Calculated properties

rhombohedral Ag1 Au3 In1 La1 (space group R3m, No. 160); r2SCAN (remark: doubtful: the cell and its end members may not have kept one structure); ΔH_mix relative to LaAg4In (F-43m) and LaAu4In (F-43m): -24.91 meV/atom